Computed values

We ran r²SCAN on the (112) surface of InPS4 (space group I-4) (ending in S over 2 S, from the bulk band edges) and found that its electron affinity is 4.40 eV.
When the (213) surface plane of Nd10Au3As8O10 (space group I4/m) (top layer As, then 5 O) is calculated with r²SCAN, the workfunction is 3.39 eV.
We ran r²SCAN on the (10-10) surface plane of Gd3ZnAlS7 (gadolinium zinc aluminum sulfide) (space group P6_3) (top layer a half layer of Zn, then S, from the bulk band edges) and found that its ionization energy is 6.09 eV.
We ran r²SCAN+rVV10 on Ni2SbTe2 (space group P6_3/mmc) and found that its monolayer strain on release from the crystal is -1.1 %, its repeat distance per layer in the bulk is 7.95 Å and its closest atomic contact between neighboring layers is 3.67 Å.